Computed values

Crystal & Symmetry & System & Functional & Result \\
\hline
monoclinic CoCa3C4 & C2/m & +1% biaxial strain in the (100) plane & DFT-HSE06 & mean atomic volume 15.5 Å^3/atom \\
Sr2CN2O & R-3m & - & DFT-r2SCAN & average electron effective mass 0.77 m₀ \\